Calculated properties

[LDA] Li and Hf co-doped wurtzite GaN (8.33% and 16.7% of cation sites, respectively), unstressed, one Ga₃₆Hf₈Li₄N₄₈ SQS, uniform polarity inversion across the flat-layer hexagonal state (remark: the same calculation in r2SCAN+rVV10 missed its lab check; real films switch at far lower fields): intrinsic coercive field for forward switching, from the steepest slope of the energy path = 21.6 MV/cm, intrinsic Ec from the steepest slope of the path (backward) = 23.5 MV/cm
[r²SCAN+rVV10] (101)-oriented alpha-cristobalite SiO₂ with a silanol number of 4.9 OH/nm2 (all single silanols), reaction O-Ta(NMe2)4* → O-TaH(NMe2)3* + MeN=CH2 (β-hydride elimination; following O-H* + Ta(NMe2)5 → O-Ta(NMe2)4* + HNMe2; the grafted Ta is bonded to one O of the surface), in-plane supercell area of 1.63 nm² (remark: the saddle may be that of another motion): calculated band gap Eg of the thin slab with surface states at the transition-state geometry = 3.19 eV
[r²SCAN ΔSCF on r²SCAN+rVV10 geometries] pristine bixbyite-type In₂O₃(111), C atom (bonded to 3 H and C; C-C 1.52 Å) of intact adsorbed iPrOH, surface coverage 0.56 nm⁻² (remark: not checked against measurements): core-level C 1s binding-energy shift (relative to C bonded to 3 H and C in gaseous iPrOH, 1.52 Å from its heavy neighbour) = -0.56 eV, initial-state part of the C 1s shift (relative to C bonded to 3 H and C in gaseous iPrOH, 1.52 Å from its heavy neighbour) = 0.57 eV, final-state (screening) part of the C 1s shift (relative to C bonded to 3 H and C in gaseous iPrOH, 1.52 Å from its heavy neighbour) = -1.13 eV
[PBEsol] polar Pca2₁ ZrO₂ with cation-site fractions of 6.25% Y and 3.12% Mo, stress-free, one Zr₂₉Y₂MoO₆₄ SQS, homogeneous ferroelectric reversal, oxygen shifting across the cation planes via the Pbcm phase (remark: not checked against measurements): polarization switching barrier = 131.0 meV per formula unit, energy of the switched state referenced to the as-built state, dopants staying on the same sites = 1.3 meV per formula unit, half the switched polarization along c = 66.8 μC/cm²